Sr$_3$LaP$_3$ (Pm$\bar{3}$m, No. 221) / HSE06 / calculated band gap 0.0 eV
CaSi2B2O8 (Pnma) / r2SCAN / calculated band gap 6.5 eV